{"formula": "a single Na adatom on Mo(100)", "xc": "DFT (PBEsol)", "shortest distance to an Mo atom at the most stable adsorption site [Å]": 3.31, "height above the topmost atom of the clean surface at the most stable adsorption site [Å]": 2.50, "Bader charge in the most favourable adsorption site [e]": 0.71, "magnitude of the adatom's Hirshfeld magnetic moment (spin only) at the lowest-energy site [μB]": 0.00}